Simulation summary

According to r²SCAN, Mo substituting for Ag at an intrinsic stacking fault (ISF) on (111) in Ag in Fm-3m (remark: this method missed its lab check) has a change in fault energy per 1% of sites, estimated for a dilute random solid solution of 1.4 mJ/m².
At the scalar-relativistic r²SCAN level, a pair of neutral F and Bi atoms in vacuum (lowest state found, E(AB) − E(A) − E(B)) (remark: not checked against measurements; lacks spin-orbit coupling, which matters here) shows a potential energy of interaction with the atoms 0.9 Å apart of 149.1 eV, a potential energy of interaction with the atoms 1 Å apart of 93.77 eV, a potential energy of interaction with the atoms 1.1 Å apart of 56.97 eV, a potential energy of interaction with the atoms 1.2 Å apart of 33.35 eV, a potential energy of interaction with the atoms 1.3 Å apart of 18.43 eV and a potential energy of interaction with the atoms 1.4 Å apart of 9.107 eV.
According to rev-vdW-DF2//r²SCAN+rVV10, HfI4 adsorbed on bare Si(100), with buckled dimers (p(2×2)) (coverage 0.85 per nm², intact) (remark: the same calculation in r2SCAN+rVV10 missed its lab check) has an E_ad (negative values indicate attraction to the surface) of -2.05 eV.
At the ωB97M-V//ωB97X-D3(BJ) level, the gas-phase ion-pair formation e⁻ + HfCl(OEt) → HfCl⁺ + OEt⁻ + e⁻ (remark: not checked against measurements; the spin-orbit correction may lower a closed shell slightly too much; spin-contaminated) shows a thermochemical threshold at 0 K of 10.75 eV.
At the ωB97X-D3(BJ) level, gaseous ZrCpMe3⁻ (doublet, anion of: (cyclopentadienyl)trimethylzirconium) shows a lowest integrated Hirshfeld spin density on a single CH3 ligand of 0.03 and a highest methyl ligand spin population (Hirshfeld) of 0.04.
At the ωB97M-V/SMD//B3LYP-D4 level, the aqueous cleavage of the Si-C bond of Si(OH)3-CH2Cl (a cluster model of a low-k film, as made or after a plasma) by OH⁻ (with 3 extra explicit water molecules and 1 M etchant, via an associative route) (remark: this method missed its lab check) shows a maximum Gibbs energy rise from the reactants or any minimum to a later transition state at 25 °C of 92.2 kJ mol⁻¹, a common logarithm of the transition-state theory (TST) rate per bond per second in 1 molar etchant at 25 °C of -3.4 and a decimal logarithm of the second-order Eyring rate coefficient per bond in dm³ mol⁻¹ s⁻¹ at 25 °C and infinite dilution of -1.1.
At the transition-state theory on optB88-vdW//r²SCAN+rVV10 level, MoOF4 adsorbed on a full inhibitor layer of bis(dimethylamino)dimethylsilane (bound by SiMe2(NMe2)2 → SiC6H17N2* + ½ H2; 2.0 per nm²), less one molecule per cell, on pristine Mo(110) (1.54 nm² supercell) (remark: not checked against measurements; with estimated vibrations) shows an Arrhenius parameter E_a of molecular desorption at 400 °C of 3.94 eV, a log10 of the molecular desorption rate constant in s⁻¹ at 250 °C of -20.8, a log10 of the molecular desorption rate constant in s⁻¹ at 400 °C of -12.3 and a log10 of the molecular desorption rate constant in s⁻¹ at 550 °C of -7.0.
According to transition-state theory on PBEsol with r²SCAN+rVV10's prefactor, a single Ir adatom at an A step (with a square microfacet), with Ti in every second site of its edge, of Ir(111) (remark: the same calculation in r2SCAN+rVV10 missed its lab check on barriers; the added element's arrangement is assumed; the prefactor is assumed, and may be tenfold off; only a scale, as the barrier is under 3 kT) has an interlayer mass-transport rate per path, exchange mechanism, downward, at 250 °C of 2.2e+11 s⁻¹ and an interlayer mass-transport rate per path, exchange mechanism, downward, at 400 °C of 3.7e+11 s⁻¹.
At the a collision-limit estimate on CCSD(T)//PBE0-D3(BJ) level, the gas-phase reaction SbBr3 → SbBr2 + Br (remark: not checked against measurements) shows a log10 k_∞ (s⁻¹), upper bound, 200 °C of -12.0, a log10 k_∞ (s⁻¹), upper bound, 300 °C of -7.0 and a log10 k_∞ (s⁻¹), upper bound, 400 °C of -3.4.
At the r²SCAN+rVV10//rev-vdW-DF2 level, CH3CH2CH3(ads) on the mixed Ni–Si termination of NiSi(010) (unit cell edges b < a < c) (remark: the same calculation in rev-vdW-DF2 missed its lab check on binding energies) shows a ΔG_ads (harmonic approximation, 200 °C, 10 Pa) of 0.71 eV, a ΔG_ads (harmonic approximation, 300 °C, 10 Pa) of 0.93 eV and a ΔG_ads (harmonic approximation, 400 °C, 10 Pa) of 1.14 eV.
At the ωB97X-D3(BJ) level, gaseous GeH3(OiPr)⁺ (doublet, cation of: isopropoxygermane) shows a distance between the central Ge atom and a coordinating H atom of 1.525 Å, a germanium–oxygen distance of 1.918 Å, a H-Ge-H bond angle (min.) of 115 °, a θ_max(H–Ge–H) of 117 °, a smallest H–Ge–O valence angle of 99 ° and a largest H–Ge–O bond angle of 102 °.
At the ωB97M-V/C-PCM//B3LYP-D4 with no outer waters level, the aqueous equilibrium [Cr(H2O)6]³⁺ + C2H7NO ⇌ [Cr(C2H7NO)(H2O)5]³⁺ + H2O (ligand, in any protonation state: ethanolamine) (remark: the same calculation in ωB97M-V/SMD missed its lab check) shows a common logarithm of the equilibrium binding constant at 25 °C of 16.5.